Calculations on Co₂AuCuSn₄ (space group P3̄m1, No. 164) with PET-OMat-S (machine-learned potential) yield a bulk elastic modulus of 96 GPa.
With GAM, we obtain for MoVPt₂Se₈ (space group P2/m, No. 10) a total magnetic moment per atom of 0.26 μB/atom.
Calculations on Cd₆MgZnS₆Se₂ (space group Fmm2, No. 42) with PBEsol yield an average volume per atom of 24.4 Å^3/atom.
Calculations on Ta₂WMoSe₈ (space group P6̄m2, No. 187) with rev-vdW-DF2 yield a density of states within about 0.4 eV of the Fermi energy of 0.381 states/eV per atom.
Calculations on Ag₂CaGeS₂Se₂ (space group Fmm2, No. 42) with PBEsol yield an average volume per atom of 24.3 Å^3/atom.
Calculations on magnesium germanium diphosphide (space group I4̄2d, No. 122) ((001) biaxial strain, ε_∥ = +3%, ε_⊥ = 0) with HSE06 yield an average electron effective mass of 0.36 m_0.
With r²SCAN+D3(BJ)-ATM, we obtain for C₁₀H₁₀Cl₂ZnN₆O₂ (space group P1̄, No. 2) (using the C₁₀H₁₀Cl₂HgN₆O₂ cell parameters) a reciprocal of the direction-averaged inverse hole effective mass of 3.123 m_0.
Calculations on VPtSe₃Te (space group Cm, No. 8) ((100) biaxial strain, ε_∥ = +3%, ε_⊥ = 0) with PBEsol+DMFT yield a largest screened d-shell local moment in the paramagnetic phase of 1.310 Bohr magnetons and a maximum instantaneous local moment of a d shell of 2.082 Bohr magnetons.
Calculations on Pb2GeO4 (space group I4/mmm) (on the lattice of Ca2GeO4) with PBEsol yield a strong optical absorption onset E_onset at 10 μm⁻¹ of 2.372 eV, a power reflection coefficient at 589 nm of 27.16 %, an optical constant n at 589 nm of 3.177, a k (589 nm) of 0.020, an optical constant n at 193 nm of 2.501 and a k (193 nm) of 2.071.
Calculations on TiHf₂VO₈ (space group C222, No. 21) (under biaxial strain of -1% in the (100) plane) with OFR2 yield a total magnetic moment per atom of 0.08 μB/atom.
With TM, we obtain for In₃AlNAs₃ (space group P3m1, No. 156) (under biaxial strain of +2.4% in the (0001) plane) an average volume per atom of 24.0 Å^3/atom.
With r²SCAN+rVV10, we obtain for Sn₂H₂Cl₄ (space group P2₁/c, No. 14) (under biaxial strain of +1% in the (001) plane) an average volume per atom of 24.8 Å^3/atom.